Calculations on the gas-phase reaction TeMe(NCO) → TeMe + NCO with ωB97M(2)//PBE0-D3(BJ) (remark: not checked against measurements; spin-orbit coupling is treated only roughly) yield a BDE at 298 K of 256.5 kJ/mol. With CCSD(T)//PBE0-D3(BJ), we obtain for the gas-phase reaction Ir(acac)(chd) → Ir(acac) + chd (acac: acetylacetonato, chd: 1,3-cyclohexadiene) (remark: not checked against measurements) a BDE at 298 K of 416.9 kJ/mol.